When AlZnPt₂ (space group P4/mmm) is calculated with SevenNet-0 (machine-learned potential), the bulk modulus B_0 is 176 GPa.